Computed values

compound & system & functional & remark & result \\
\hline
Si(110) surface with each topmost Si atom bonded to one H atom & etch step (*Si)(*SiH)2SiH + HCl(g) → (*Si)(*SiH)2SiCl + H2(g) (HCl replacing H), lateral cell size: 1.25 nm² & transition-state theory on r²SCAN+rVV10 & this method missed its lab check on barriers & log10 of the rate of crossing the barrier in s⁻¹ (from the gas at 1 Torr, per free site, 25 °C) -17.5; log10 of the rate of crossing the barrier in s⁻¹ (from the gas at 1 Torr, per free site, 250 °C) -8.5; log10 of the rate of crossing the barrier in s⁻¹ (from the gas at 1 Torr, per free site, 600 °C) -3.6; log10 of the rate constant of crossing the barrier in s⁻¹ (from the adsorbed state, 25 °C) -10.6 \\
α-quartz SiO2(0001) with 9.7 F per nm² & etch step (*O)2SiF2 + ClF3(g) → (*O)SiF3 + *OClF2 (ClF3 breaking the Si-O back bond), in-plane supercell area: 1.44 nm2 & transition-state theory on rev-vdW-DF2//r²SCAN+rVV10 & r2SCAN+rVV10 missed its lab check on barriers; a lower path may exist & log10 of the rate of crossing the barrier in s⁻¹ (from the gas at 1 Torr, per free site, 25 °C) -21.6; log10 of the rate of crossing the barrier in s⁻¹ (from the gas at 1 Torr, per free site, 250 °C) -12.4; log10 of the rate of crossing the barrier in s⁻¹ (from the gas at 1 Torr, per free site, 600 °C) -7.4; log10 of the rate constant of crossing the barrier in s⁻¹ (from the adsorbed state, 25 °C) -13.8; log10 of the rate constant of crossing the barrier in s⁻¹ (from the adsorbed state, 250 °C) -3.5 \\